Computed values

Q: What does r²SCAN give for Ca substituting for La in La2Ru2CGe2 in C2/m (1 in 8)?
A: The lattice constant a is 11.39 Å, the cell length b is 4.203 Å, the c-axis lattice parameter is 7.256 Å, the mean distance between the dopant and its 2 nearest neighbours is 2.753 Å and the volumetric strain based on volume per atom is -0.774 %.

Q: What does HSE give for the (100) surface plane of Rh2O3(II)-type Fe2O3 (6.9 Å film) (remark: doubtful)?
A: The electron affinity χ is 4.61 eV.
Experiment gives Fe2O3 (α, R-3c) an electron affinity of 4.5 eV.

Task: estimate the rMS-RPBEl result for a neutral Cu antisite on the Au site (Cu_Au) (next to 1 Au, 1 Cu and 6 Sn) in CoAu2CuSn4 in #156 (32-atom cell, from the pure elements) (remark: doubtful: it includes the strain energy of another functional's geometry).
Answer: E_f 0.46 eV

Q: What does MACE-MPA-0+D3(BJ) (machine-learned potential) give for substitutional Al on the Pd site (Al_Pd) in L12 Pd3Sn in #221 (1 in 24)?
A: The substitution energy E_sub is -0.50 eV.

Task: estimate the HSE result for a neutral Al vacancy in Sc3InAl2N6 in C2/m (36-atom cell).
Answer: calculated largest gap near EF 2.673 eV and calculated energy separation between the highest filled and lowest empty states 0.000 eV

Task: estimate the HSE result for a neutral Pb antisite on the Co site (Pb_Co) in PbCo2F6 in #162 (27-atom cell).
Answer: total spin moment ms of the cell 15 Bohr magnetons and largest on-site spin moment 2.764 Bohr magnetons

Q: What does GGA-PBEsol give for EuCuGa2 in #63?
A: The net magnetization is 1.73 μB per atom.

Task: estimate the GGA-PBEsol result for the (11-20) surface of AuInSn2 in R3m (4.3 Å film) (remark: doubtful).
Answer: DOS within ~0.2 eV of EF 0.496 states/eV per atom